First-principles data

We ran PBEsol on diffusion of interstitial Hf in β-silicon nitride (path: the lowest for long-range travel along one line, charge +2) (remark: not checked against measurements) and found that its migration energy is 0.60 eV and its migration volume ΔV_m = ∂E_m/∂P is -0.7 Å^3.

When a C atom (bonded to 4 Si at 1.89 to 1.94 Å; 1.9 Å from the defect's centre; 1.3 Å into the 4H-SiC from the interface at the Si face (0001) of 4H-SiC) at a Si dangling bond (backed by three C) (charge 0; spin moment 1 μB; 0.8 Å into the 4H-SiC from the interface at the Si face (0001) of 4H-SiC) in a stack of model 2 of SiO2 on polar 4H-SiC surfaces is calculated with PBEsol ΔSCF on HSE06 geometries (remark: atoms' shifts narrowly missed their lab check; one small model of the interface; the mean of any spin-split line), the C 1s core-level shift (CLS) referenced to the average binding energy inside the 4H-SiC with the defect absent is 0.26 eV.

When a wurtzite Al0.75Sc0.25N(0001) film sandwiched between two Cu(111) electrodes under short-circuit boundary conditions (MFM stack with abrupt interfaces, single-domain FE of 8 cation layers, lower-fraction cation in ordered zigzag chains, FCC copper strained to the FE lattice) is calculated with r2SCAN+rVV10 (remark: not checked against measurements), the second in-plane principal strain ε_2 of the electrode lattice-matched to the film (tension positive) is -3.9 % and the maximum in-plane principal strain applied to the electrode to match the film (positive for tension) is -3.3 %.

When a C_O center in monoclinic hafnia (charge +4, at a 3-fold site of O, C1 symmetry, local vibrational mode: the 2nd highest of 3, mainly a stretch of O-C) is calculated with r2SCAN (remark: its lab check passed, but had no case like this), the harmonic frequency is 1176 cm^-1, the harmonic frequency with ¹³C substituted for ¹²C at the defect C atom is 1145 cm^-1 and the harmonic vibrational frequency with ¹⁸O substituted for ¹⁶O at an O site 1.33 Å from the defect C atom is 1158 cm^-1.

We ran ωB97M-V//ωB97X-D3(BJ) on the ionizing collision of an electron with a free SnCl3(NC4H8) molecule producing SnCl2(NC4H8) + Cl⁺ + 2e (ligand: pyrrolidino) (remark: not checked against measurements) and found that its thermodynamic threshold energy at 0 K is 16.16 eV.

We ran HSE06 on r2SCAN geometries on an O atom (bonded to 1 In and 3 Zn; 2.99 Å from the defect) at an O vacancy holding one H (charge -1; as H on metal; the missing O was bonded to 4 In; nearest metals In at 1.9 Å, In at 2.2 Å, In at 2.3 Å, In at 2.7 Å and Zn at 2.9 Å) in amorphous In-Zn oxide (In:Zn = 1:2) (remark: such values missed their lab check; a learned potential made the glass; it may ionize in a larger cell; metals trap two of the electrons, and in HSE06 such forms are almost never as stable as charge +1) and found that its C_Q (e²qQ/h) of ¹⁷O is -3.21 MHz.

When the C6F5 + F channel of gas-phase C6F6 dissociation (parent molecule: hexafluorobenzene) is calculated with ωB97M-V//ωB97X-D3(BJ) (remark: not checked against measurements), the bond dissociation energy at 0 K is 5.30 eV.

We ran optB86b-vdW on r2SCAN geometries on vacancy-mediated migration of Ag in tungsten disilicide (WSi2) (#139) (substitutional on the Si site, paired with V_Si) (remark: not checked against measurements; may not be converged with the cell's size) and found that its solute–vacancy binding energy (positive = attractive) is -0.27 eV.